Crystal & Space group & Case & Method & Result \\
\hline
monoclinic HgAg$_{2}$GeS$_{2}$Te$_{2}$ & C2, no. 5 & -1.5% [010] uniaxial strain & MACE-MPA-0 (machine-learned potential) & softest optical mode frequency at q = 0 (negative if unstable) 23.56 cm^-1 \\
rhombohedral AlBN$_{2}$ & R3m, no. 160 & - & PBEsol & softest optical mode frequency at q = 0 (negative if unstable) 300.7 cm^-1; isotropic average of the lattice thermal conductivity tensor at 300 K 31.66 W/m-K; κ$_{ph}$(300 K) perpendicular to the c axis 27.53 W/m-K; isotopically pure lattice thermal conductivity κ$_{pure}$ at 300 K, averaged over x, y and z 32.04 W/m-K \\
Zr2Pt2AlSb & I-42d & on the lattice of Zr2Ni2AlSb & HSE06 & softest optical mode frequency at q = 0 (negative if unstable) 118.0 cm^-1 \\
tetragonal AuLu$_{2}$LiO$_{2}$Te$_{2}$ & P-4m2, no. 115 & - & MACE-MPA-0 (machine-learned potential) & softest optical mode frequency at q = 0 (negative if unstable) 18.80 cm^-1 \\